Calculations on Cu substituting for Fe in Fe2O3 (R-3c) (1 in 16) with HSE (remark: doubtful) yield a M$_{tot}$ per cell of 73 μ_B and a maximum site-projected spin moment of 4.267 μ_B.
Calculations on Ni$_{\mathrm{Ru}}$ (site 1 of 3) in Ta$_{2}$Ru$_{3}$Si$_{2}$ (R3m, no. 160) (1 of 12 replaced) with r2SCAN+rVV10 (remark: doubtful: the moment doesn't fit the electron count, so bands are partly filled on this k-mesh) yield a M$_{tot}$ per cell of 1.778 μ_B and a maximum site-projected spin moment of 0.492 μ_B.